formula & case & functional & remark & result \\
\hline
amorphous InGaZnO$_4$ (a-InGaZnO$_4$) & O atom (bonded to 2 Ga and 1 Zn; 3.81 Å from the defect) at interstitial H (charge -1; as H on metal; nearest metals In at 1.9 Å, In at 2.2 Å, Ga at 2.6 Å, Ga at 2.6 Å and Zn at 2.8 Å) & DFT (r2SCAN) & such values missed their lab check; a learned potential made the glass; usually not the lowest form at this charge & electric quadrupole coupling constant C_Q of the O-17 nucleus 5.11 MHz; quadrupole asymmetry parameter η 0.70 \\
a-InZnO (In:Zn = 1:3) & O atom (bonded to 1 In and 2 Zn; to 3 In and 1 Zn without the defect; 1.33 Å from the defect) at interstitial H (charge -1; as a hydroxyl; nearest metals Zn at 2.2 Å, In at 2.4 Å, Zn at 2.5 Å, In at 2.6 Å and Zn at 2.6 Å) & LAK on r2SCAN geometries & such values missed their lab check; a learned potential made the glass; it may ionize in a larger cell; metals trap two of the electrons, and in HSE06 such forms are almost never as stable as charge +1; includes a lasting rearrangement of the glass; the sign means little, as η is near 1 & electric quadrupole coupling constant C_Q of the O-17 nucleus -2.23 MHz \\
amorphous In-Ga-Zn oxide (In:Ga:Zn = 2:1:2) & O atom (bonded to 2 In, 1 Ga and 1 Zn at 1.84 to 2.30 Å), defect-free, quenched sample 4 & LAK on r2SCAN geometries & such values missed their lab check; a learned potential made the glass & electric quadrupole coupling constant C_Q of the O-17 nucleus -3.33 MHz \\
amorphous mixed oxide of indium, gallium and zinc in the atomic proportions 1:1:4 & O atom (bonded to 1 Ga and 3 Zn; 2.90 Å from the defect) at an O vacancy (charge 0; the missing O was bonded to 1 In and 3 Zn; nearest metals Zn at 1.5 Å, Zn at 1.7 Å, In at 1.9 Å, Zn at 2.5 Å and Zn at 3.6 Å) & LAK on r2SCAN geometries & such values missed their lab check; a learned potential made the glass & electric quadrupole coupling constant C_Q of the O-17 nucleus -2.76 MHz \\